DFT results

We ran RPBE//rev-vdW-DF2 on the Ru(CH2C(CH)CH2)(CO)3 surface species on the (0001) facet of Ru (remark: the same calculation in rev-vdW-DF2 missed its lab check; a ligand is bound by another atom than usual) and found that its formation energy (against Ru(s), CH4(g), H2O(g) and H2(g)) is 9.63 eV.